Simulation summary

r2SCAN+rVV10 with HSE06 band edges predicts that the BeSe(100) [F-43m]/Al2O3(11-23) [R-3c] heterojunction, coincidence cell 2 has a VBM of BeSe relative to Al2O3 of 3.47 eV and a CBM of BeSe relative to Al2O3 of -1.39 eV.

r2SCAN with HSE06 band edges predicts that Pt3Ir in contact with amorphous ZrO2 (remark: a learned potential made the glass; doubtful) has a p-type barrier height of 2.86 eV.

r2SCAN+rVV10 predicts that a WC(10-11) [P-6m2]/Ni2Si(100) [Pnma] stack has an ideal work of separation of 4.56 J m-2, a shortest nearest-neighbor distance across the interface of 1.90 Å and a work function difference (WC minus Ni2Si) of -0.645 eV.

r2SCAN+rVV10 with HSE06 band edges gives the LaInO3(001) [Pnma]/PbZrO3(100) [Pbam] heterojunction a VBM of LaInO3 relative to PbZrO3 of -1.45 eV and a CBM of LaInO3 relative to PbZrO3 of -0.636 eV.

r2SCAN+rVV10 gives a BaTiF6(01-12) [R-3m]/MgNb2O6(110) [Pbcn] stack, coincidence cell 2 an ideal work of separation of 0.745 J m-2, a shortest nearest-neighbor distance across the interface of 2.09 Å and an interfacial dipole energy of -0.441 eV.

r2SCAN+rVV10 with HSE06 band edges predicts that the TlBiS2(0001) [R-3m]/ZrS2(0001) [P-3m1] heterojunction has a VBM of TlBiS2 relative to ZrS2 of 1.65 eV and a CBM of TlBiS2 relative to ZrS2 of 0.375 eV.

r2SCAN+rVV10 with HSE06 band edges predicts that P63/mmc NbSe2(0001) on F-43m BeSe(100), fit 3 (remark: this method failed a lab check: a barrier's change between two metals on one substrate) has an n-type barrier height of 3.12 eV and a p-type barrier height of 0.215 eV.

r2SCAN+rVV10 with HSE06 band edges predicts that the InGaP2(100) [P-4m2] [zincblende (110)]/Na2Se(110) [Fm-3m] heterojunction has a VBM of InGaP2 relative to Na2Se of 1.36 eV and a CBM of InGaP2 relative to Na2Se of 0.193 eV.